Calculated properties

ordered W0.5Mo0.5GeSi (Cm, #8), +1.2% biaxial strain in the (010) plane
functional: r2SCAN
maximum distance from Si to its first-shell neighbors: 2.782 Å
ε_⊥ (normal to the (010) plane): -0.580 %